In experiments on Ta (Im-3m) at ambient pressure, the bulk modulus is 200 GPa (298 K, isothermal). cubic Ta (Im-3m) (pressure: 2 GPa) was studied in MACE-MPA-0 (machine-learned potential), where its bulk elastic modulus equals 218 GPa. Experimentally, GaAs (phase not stated) has a bulk modulus of 75.5 GPa (298 K, cubic, from single-crystal elastic constants). Within GFN1-xTB (tight binding), hexagonal GaAs (P63/mmc) is found to have a bulk elastic modulus of 65 GPa. Within SevenNet-0 (machine-learned potential), orthorhombic BaSrNbZrO6 (Pmmm) is found to have a bulk elastic modulus of 153 GPa. orthorhombic Fe14CoNi (Cmmm) was studied in EAM (force field), where its bulk elastic modulus equals 170 GPa. Within MACE-MPA-0+D3(BJ) (machine-learned potential), Ag2MgGeS4 (Aem2) is found to have a bulk elastic modulus of 59 GPa. Within GFN1-xTB (tight binding), trigonal TaSi4C5 (P3m1) is found to have a bulk elastic modulus of 184 GPa. Within DFT-PBEsol, BaPb3Al2Ta2O12 (I4mm) is found to have a bulk elastic modulus of 184 GPa. Within PET-OMAD-S (machine-learned potential), orthorhombic LuGaSn (Imma) is found to have a bulk elastic modulus of 67 GPa. In experiments on AlAs (cubic, F-43m), the bulk modulus is 78 GPa. Within GFN1-xTB (tight binding), wurtzite AlAs is found to have a bulk elastic modulus of 67 GPa. Within PET-OMat-S+D3(BJ) (machine-learned potential), trigonal Hf3S5Se (P3m1) is found to have a bulk elastic modulus of 42 GPa. Within MACE-MPA-0 (machine-learned potential), monoclinic Ag2CaO2 (C2/c) is found to have a bulk elastic modulus of 37 GPa. Measurements on CoAl (Pm-3m) find a bulk modulus of 162 GPa (CsCl type). Within EAM (force field), B2 CoAl (Pm-3m) is found to have a bulk elastic modulus of 131 GPa.